orthorhombic YScInN3 (Imm2), (010) slab, film thickness 7.0 Å
functional: LDA
remark: doubtful: it includes the strain energy of another functional's geometry
specific surface energy: 1.28 J m-2

hexagonal close-packed Pt, (11-20) slab, film thickness 8.3 Å
functional: GGA-PBE
specific surface energy: 1.80 J m-2
measured: Pt (Fm-3m): mean surface energy 2.28 J/m² (at the melting point)